Calculated properties

When the •Ge≡Ge3 defect near the SiO2/Ge(001) interface (0.7 Å into the Ge from interface 1) is calculated with r2SCAN meta-GGA (remark: one site in one model; one charge is only metastable; the same calculation in HSE06 failed its lab check on Si and SiC), the energy of the 0/-1 charge transition level above the valence-band maximum of germanium is -0.25 eV.
When the •Ge≡Ge3 defect near the HfO2/Ge(001) interface (0.4 Å into the Ge from interface 1, the upper (001) face of Ge against HfO2) is calculated with TASK (remark: one site in one model; the same calculation in HSE06 failed its lab check on Si and SiC), the energy of the 0/-1 charge transition level above the valence-band maximum of germanium is 0.07 eV.
We ran TASK on a Ge dangling bond (backed by two O and one Ge) near the interface of GeO2 on Ge(001) (model 2) (1.2 Å into the amorphous GeO2 from interface 1) (remark: one site in one model; a metastable level in HSE06; the same calculation in HSE06 missed its lab check) and found that its energy of the +1/0 charge transition level above the valence-band maximum of germanium is 0.18 eV and its energy of the 0/-1 charge transition level above the valence-band maximum of germanium is 0.26 eV.
When nitrogen replacing a dangling-bond germanium atom back-bonded to three germanium atoms close to the Ge(001)–Al2O3 interface (0.3 Å into the Ge from interface 1, the upper (001) face of Ge against Al2O3) is calculated with HISS (remark: one site in one model; a metastable level in HSE06; the defect moves or rebonds away from this site; the same calculation in HSE06 missed its lab check), the energy of the +2/+1 charge transition level above the valence-band maximum of germanium is 0.12 eV.